Simulation summary

Sc4AuSe3(010) surface [#13] (7.7 Å thick film) was studied in HISS (remark: doubtful: it includes the strain energy of another functional's geometry), where its surface energy equals 1.33 J/m^2.